Simulation summary

Al2O3(0001) (α phase, clean surface), surface Al atom (bonded to 5 O; 1.5 Å below the adsorbate-free surface's top heavy atom) beside intact adsorbed BCl3, at a coverage of 0.73/nm² by HSE06 ΔSCF on r2SCAN+rVV10 geometries (remark: its lab check passed, but had no case like this; its calibration, in a metal, may not carry over; at best metastable, as a reacted form is lower; a bond of the surface opens) → Al 2p3/2 core-electron binding energy (CEBE) from the adsorbate-free substrate's vacuum level on a scale anchored to one measured line 78.89 eV